Computed values

Crystal, Symmetry, Case, measured, Theory, Remark, Result
AlRbPH(11-20) surface, P63mc, 9.9 Å film, -, r2SCAN, -, E_vac − E_CBM 1.69 eV
CdI2-type hafnium disulphide, -, "erbium at the hafnium position (ErHf), 1 in 9", undoped HfS2 (P-3m1): band gap 1.96 eV (indirect), HSE06+D3(BJ), doubtful, calculated largest spacing between adjacent energy levels near the Fermi level 1.610 eV; net spin magnetic moment per cell 2.25 μ_B; largest single-site spin moment (m_max) 2.966 μ_B